Simulation summary

At the LDA level, wurtzite GaN with Zn on 18.8% of the cation sites and compensating vacancies on 6.25% of the N sites (stress-free, one quasi-random Ga39Zn9N45 cell, lowest unconstrained path found for polarization reversal in 48 formula units) (remark: not checked against measurements) shows an activation barrier for ferroelectric switching of 97.4 meV per formula unit. At the optB88-vdW//rev-vdW-DF2 level, the reaction CHCHCCHCH* → CHCHCCHC* + H* on Si-terminated C49-TiSi2(021) (axes a < c < b) (remark: not checked against measurements) shows a reaction energy with each species adsorbed separately of 0.29 eV. At the rev-vdW-DF2//r²SCAN+rVV10 level, the reaction GeH4(g) → GeH3* + H* (dissociative adsorption) at the two atoms of one dimer (bare Ge and bare Ge) on otherwise H-covered Si(001)-2×1 (2.36 nm² cell) (remark: not checked against measurements) shows a reactant adsorption energy (negative if bound) of -0.30 eV and a reaction energy relative to the separated reactants of -1.64 eV. According to r²SCAN+rVV10, the reaction Co(CO)3(NO) → Co(CO)3* + NO* on bare (111) face of copper (simulation cell cross-section 0.88 nm²) (remark: a structure isn't fully relaxed) has a d_TS(Co–N) of the bond cleaved in the reaction of 2.46 Å and a lower bound on the saddle-point imaginary frequency of 182 cm⁻¹. According to HSE06-D3(BJ)//r²SCAN+rVV10, Hf(NO3)4 adsorbed on a full inhibitor layer of bis(dimethylamino)dimethylsilane (bound by SiMe2(NMe2)2 + H* → SiC4H12N* + C2H7N; 2.1 per nm²) on amorphous SiO2 surface with an OH density of 4.1 nm⁻² (simulation cell cross-section 1.45 nm²) (remark: not checked against measurements; one patch of a glass that a learned potential made; the slab has a lower form) has an energy change on adsorption of the intact molecule (negative if bound) of -0.52 eV. According to HSE06, the point defect Mn_{i} in α-GeTe [R3m, no. 160] has a shortest Mn–Te separation, defect charge +2 of 2.70 Å and a shortest Mn–Te separation, defect charge +1 of 2.72 Å. According to LDA, wurtzite AlN with Cr on 8.33% of the cation sites (stress-free, one quasi-random Al44Cr4N48 cell) (remark: the same calculation in HSE06 missed its lab check) has a calculated band gap (counting any defect levels) of 0.0 eV. According to LC-ωPBE-D3(BJ)/SMD//B3LYP-D4, the aqueous cleavage of the Si-Ge bond of Si(GeH3)3-GeH3 (a cluster model of SiGe) by water (3 further explicit waters, in pure water, direct path with no adduct) (remark: this method missed its lab check) has a Gibbs energy change ΔG for forming the prereaction complex from the separated reactants at 25 °C of 18.7 kJ mol⁻¹, a ΔG(separated reactants → intermediate) at 25 °C, with the bond cleaved and a new substituent on the central atom of 128.4 kJ mol⁻¹, a free energy at 25 °C of the second activated complex (2 hydrogen transfers) relative to the sum of the individual reactant free energies of 125.3 kJ mol⁻¹ and a Gibbs free energy of the product complex relative to the separated reactants at 25 °C of -7.1 kJ mol⁻¹. At the DD-RSH-CAM level, the point defect Rh_{Mg} in MgO [Fm-3m, no. 225] shows a lowest charge state that is stable of -1 e. According to r²SCAN-D4/SMD//B3LYP-D4, Si–N bond cleavage in Si(NHSiH3)(OH)2-NHSiH3 (silicon nitride cluster model) via acid hydrolysis with aqueous H3O⁺ (3 additional explicit water molecules, 1 M etchant, associative mechanism) (remark: this method missed its lab check; ωB97M-V's Si-N barriers are far below those from measured etch rates) has a Gibbs free energy barrier at 25 °C (largest rise from the reactants or any preceding minimum) of 43.9 kJ mol⁻¹ and a lg(k/s⁻¹) per bond from Eyring theory at 25 °C and c(etchant) = 1 mol/L of 5.1. At the PBEsol ΔSCF on r²SCAN+rVV10 geometries level, a C atom (in C2H5Zn; bonded to 2 H, C and Zn) of the adsorbed product of the step ZnEt2 → ZnEt* + Et* on adsorbate-free Ru (0001) facet (surface concentration Γ = 0.99 nm⁻²) (remark: its lab check passed, but had no case like this; the product may have lower forms; a charge-transfer final state, so the main line may lie higher) shows a C 1s core-electron binding energy (CEBE) from E_F on a scale anchored to one measured line of 283.09 eV. According to HISS, O-vacancy defect near the interface between HfO2 and Si(001) (interface 2 between the lower (001) face of Si and amorphous HfO2, 5.2 Å into the HfO2, 3 Hf nearest neighbours) (remark: one site in one model; one charge is only metastable; the glass itself may hold the carrier; the defect moves or rebonds away from this site; a nearby site is lower; a lower structure may be missing; the same calculation in HSE06 missed its lab check) has a defect level (+2/0) above E_V of silicon of 2.05 eV. At the detailed balance with unit sticking on RPBE//rev-vdW-DF2 level, I2 on the γ-TiAl(110) surface terminated by Al (remark: the same calculation in rev-vdW-DF2 missed its lab check on binding energies) shows a log10(k_d/s⁻¹) for desorption at 200 °C of 6.4, a log10(k_d/s⁻¹) for desorption at 300 °C of 7.9 and a log10(k_d/s⁻¹) for desorption at 400 °C of 8.9. At the rev-vdW-DF2 level, F_Se defect in a free-standing 1T-HfSe2 monolayer (remark: a shallow level, mostly set by the cell's size; depends on the cell's size; such values missed their lab check) shows a trap level E_t − E_v (0/1+) of 0.41 eV, a trap depth E_c − E_t (0/1+) of 0.16 eV and a (+1/0) charge transition level relative to the vacuum level of -5.29 eV. At the LDA level, Pca2_1 HfO2:Ta with 12.5% Ta and 3.12% charge-compensating vacancies, both on the cation sublattice (unstressed, a single quasi-random Hf27Ta4O64 supercell, uniform P reversal in which polar and spacer layers trade places) (remark: not checked against measurements) shows an activation barrier for ferroelectric switching of 110.7 meV per formula unit, an end-point energy difference of the switching path (final minus initial) at fixed dopant arrangement of -6.5 meV per formula unit and a half of the polarisation reversal 2P_s along the c-axis of 58.2 μC cm⁻². According to transition-state theory on HSE06-D3(BJ)//r²SCAN+rVV10, the etch step *Hf + *OH + HCl(g) → *Hf-Cl + H2O(g) (HCl turning OH into H2O; once the site has reacted with 1 HCl) on bare monoclinic HfO2(-111) (1.31 nm² cell) (remark: not checked against measurements; a barrierless path may exist; the products lie above the transition state) has a log10 of the rate of passing over the activation barrier in s⁻¹ per available site, gas reactant at 1 Torr, 600 °C of 4.7, a log10 of the surface reaction rate constant in s⁻¹ at 25 °C, from the adsorbed state of 10.2, a log10 of the surface reaction rate constant in s⁻¹ at 250 °C, from the adsorbed state of 11.1 and a log10 of the surface reaction rate constant in s⁻¹ at 600 °C, from the adsorbed state of 11.6.